DFT results

1. hydroxyl-covered monoclinic ZrO2(-111) with a bridging OH density of 4.5 × 10¹⁴ cm⁻², surface Zr atom (bonded to 6 O, and to O of the adsorbate; 1.3 Å below the adsorbate-free surface's top heavy atom) beside the adsorbed product of the step O-Zr(C5H5)(NMe2)2* + H2O → O-Zr(C5H5)(NMe2)(OH)* + HNMe2 (earlier: ZrCp(NMe2)3 binds at O-H and loses NMe2 as HNMe2), coverage 0.75 per nm²: r²SCAN+rVV10 (remark: the product may have lower forms) shortest Zr–O bond length 2.06 Å, distance from Zr to its farthest bonded O neighbor 2.25 Å, r(Zr_surf–O_ads) 2.19 Å